{"formula": "Ni₂TlS₂", "case": "slab model of the (101) surface, thickness ~7 Å, O replacing the outermost S atoms", "xc": "r²SCAN+rVV10", "remark": "doubtful", "work function [eV]": 4.66}
{"formula": "CrSi2-type niobium digermanide(0001) surface", "case": "4.5-Å-thick slab", "xc": "r2SCAN meta-GGA", "work function [eV]": 4.30}
{"formula": "gold", "case": "slab model of the (111) surface, thickness ≈ 9 Å", "xc": "DFT (PBE)", "work function [eV]": 4.99}
{"formula": "ordered Zr₀.₅Ti₀.₅N(112̄0) surface", "sg": "P6̄m2", "case": "7.6-Å-thick slab", "xc": "r2SCAN meta-GGA", "work function [eV]": 3.66}